Simulation summary

At the PBEsol level, a neutral native lutetium interstitial (Lu_i) in triclinic LuWO4Cl (P-1) (pure-element reservoirs, 28-atom supercell) shows a defect formation energy of -1.08 eV.
According to vdW-DF3-opt1, the neutral arsenic vacancy (V_As) (next to 2 B) in monoclinic In2B2PAs3 (Cm) (pure-element reservoirs, 32-atom supercell) (remark: doubtful: it includes the strain energy of another functional's geometry) has a defect formation energy of 0.79 eV.
At the LDA level, a neutral native boron interstitial (B_i) in orthorhombic Al2BAs3 (Imm2) (pure-element reservoirs, 30-atom supercell) (remark: doubtful: it includes the strain energy of another functional's geometry) shows a defect formation energy of 2.29 eV.
At the r2SCAN level, a neutral tin-on-gold antisite defect (Sn_Au) (site 2 of 3) in trigonal Au5Cu3Sn8 (P-3m1) (pure-element reservoirs, 48-atom supercell) (remark: doubtful) shows a defect formation energy of 1.29 eV.
At the HSE06 level, a neutral tantalum-on-iron antisite defect (Ta_Fe) in rhombohedral Mg2FeTaO6 (R3) (pure-element reservoirs, 40-atom supercell) (remark: not the ground state; doubtful: it includes the strain energy of another functional's geometry) shows a defect formation energy of -2.46 eV.
At the GAM level, a neutral oxygen interstitial (O_i) in monoclinic ordered Ga0.4Al0.6N (C2/m) (pure-element reservoirs, 40-atom supercell) (remark: doubtful: it includes the strain energy of another functional's geometry) shows a defect formation energy of 2.04 eV.
According to PBEsol, the neutral hafnium vacancy (V_Hf) in cubic HfCoNi4 (F-43m) (pure-element reservoirs, 24-atom supercell) has a defect formation energy of 5.59 eV.
According to r2SCAN+D3(BJ), a neutral W vacancy (site 3 of 3) in VW3Se8 (Pmm2) (24-atom cell, from the pure elements) (remark: doubtful: the cells may be in different spin or electronic states, so their differences needn't come from the stated change) has a defect formation energy of 4.92 eV.